Computed values

[r2SCAN+rVV10] MgBe2N2(0001) [P-3m1] covered by LiNbO2(0001) [P63/mmc]: work of separation = 1.13 J m⁻², minimum atom–atom distance between film and substrate = 1.92 Å, interface dipole Δ = -2.79 eV
[HSE06 + SOC] Si1−xGex (x = 0.875)/In0.1875Al0.625Ga0.1875As heterojunction, strained to Ge (110): VBO (Si0.125Ge0.875 relative to In0.1875Al0.625Ga0.1875As) = 0.760 eV, calculated bandgap of Si0.125Ge0.875 = 0.767 eV, calculated bandgap of In0.1875Al0.625Ga0.1875As = 1.74 eV
[r2SCAN+rVV10 with HSE06 band edges] I4/mmm Pt2Si(112) on P63/mmc WS2(0001) (remark: this method failed a lab check: a barrier's change between two metals on one substrate): barrier height ΦBn = 0.734 eV, barrier height ΦBp = 0.770 eV
[r2SCAN] CdZn4S5 (space group P3m1): W_adh with Ag(001) (DFT, r²SCAN) = 0.58 J m⁻²
[r2SCAN+rVV10 with HSE06 band edges] Na(100) [Im-3m]/CoCr2O4(100) [Fd-3m] interface (remark: this method failed a lab check: a barrier's change between two metals on one substrate): barrier height ΦBn = 1.87 eV, barrier height ΦBp = 1.98 eV
[r2SCAN+rVV10] Ba2ZnN2(001) [I4/mmm] covered by BeTe(110) [F-43m]: work of separation = 0.367 J m⁻², minimum atom–atom distance between film and substrate = 3.55 Å, interface dipole Δ = 2.18 eV
[r2SCAN+rVV10] I4/mcm Ta2B(001) on Fm-3m TbAs(100): work of separation = 3.00 J m⁻², minimum atom–atom distance between film and substrate = 2.88 Å, work function difference (Ta2B minus TbAs) = 0.997 eV
[r2SCAN] Ta3Lu/a-HfO2 interface (remark: a learned potential made the glass; this method failed a lab check: effective work function on HfO₂): gate electrode EWF = 3.43 eV
[r2SCAN+rVV10] SrAl2O4 (space group P21): bulk modulus K = 88 GPa
[HSE06 + SOC] ZnxMg1−xSe (x = 0.75)/Ge heterojunction, strained to Si0.125Ge0.875 (110) (remark: this method failed a lab check: barrier for electrons): CBO (Ge relative to Zn0.75Mg0.25Se) = -0.150 eV
[r2SCAN+rVV10] XeF2(101) [I4/mmm] covered by FeRh(110) [Pm-3m] (remark: this method failed a lab check: work of separation): work of separation = 2.56 J m⁻²
[r2SCAN+rVV10] HfO2(111) [P21/c] covered by CuTe(001) [Pmmn]: minimum atom–atom distance between film and substrate = 3.21 Å, interface dipole Δ = -0.546 eV
[r2SCAN+rVV10] 1L-MoTeS/1L-ZrS2: areal binding energy = 15.5 meV/Å², interlayer distance = 3.33 Å, interface dipole Δ = -0.0201 eV
[r2SCAN+rVV10 with HSE06 band edges] IrSi(011) [Pnma]/Rb3AuO(100) [Pm-3m] interface (remark: this method failed a lab check: a barrier's change between two metals on one substrate): barrier height ΦBn = 0.0449 eV, barrier height ΦBp = 0.928 eV
[r2SCAN+rVV10] CaZn2As2(0001) [P-3m1] covered by CaAgP(10-10) [P-62m]: work of separation = 1.45 J m⁻², minimum atom–atom distance between film and substrate = 2.34 Å, interface dipole Δ = -0.246 eV
[r2SCAN+rVV10 with HSE06 band edges] InSe(0001) [R3m]/SiO2(001) [P41212] heterojunction: VBO (InSe relative to SiO2) = 3.53 eV, CBO (InSe relative to SiO2) = -2.90 eV
[r2SCAN+rVV10 with HSE06 band edges] Nb5Si3(110) [I4/mcm]/K2Te(111) [Fm-3m] interface, coincidence cell 2 (remark: this method failed a lab check: a barrier's change between two metals on one substrate): barrier height ΦBn = -0.121 eV, barrier height ΦBp = 2.90 eV
[a dielectric-dependent hybrid + SOC] β-(AlxGa1−x)2O3 (x = 0.125)/β-AlInxGa1−xO3 (x = 0.25) heterojunction, strained to β-Ga2O3 (001): CBO (β-AlIn0.25Ga0.75O3 relative to β-Al0.25Ga1.75O3) = 0.362 eV, calculated bandgap of β-Al0.25Ga1.75O3 = 5.23 eV, calculated bandgap of β-AlIn0.25Ga0.75O3 = 5.71 eV
[r2SCAN+rVV10] PbS(100) [Fm-3m] covered by OsSb2(101) [Pnnm]: work of separation = 0.950 J m⁻², minimum atom–atom distance between film and substrate = 2.38 Å, interface dipole Δ = 0.846 eV
[r2SCAN+rVV10] Ni2Ge(001) [Pnma] covered by YSi2(001) [I41/amd], coincidence cell 2: work of separation = 3.98 J m⁻², minimum atom–atom distance between film and substrate = 2.25 Å, work function difference (YSi2 minus Ni2Ge) = -0.167 eV
[r2SCAN+rVV10 with HSE06 band edges] BaCO3(101) [Pnma]/Si(100) [Fd-3m] heterojunction: VBO (BaCO3 relative to Si) = -4.01 eV, CBO (BaCO3 relative to Si) = 1.14 eV
[HSE06 with r2SCAN's spin-orbit shift] PtTeSe on Mo0.75W0.25Te2: calculated bandgap of Mo0.75W0.25Te2 = 1.33 eV, calculated bandgap of PtTeSe = 1.13 eV
[r2SCAN+rVV10] BaNbO3(100) [Pm-3m] covered by TiSe2(0001) [P-3m1]: work of separation = 1.52 J m⁻², minimum atom–atom distance between film and substrate = 3.11 Å, work function difference (TiSe2 minus BaNbO3) = 3.18 eV
[r2SCAN+rVV10] SiC2N4(100) [Pn-3m] covered by BAs(100) [F-43m], coincidence cell 2: minimum atom–atom distance between film and substrate = 1.41 Å, interface dipole Δ = -1.42 eV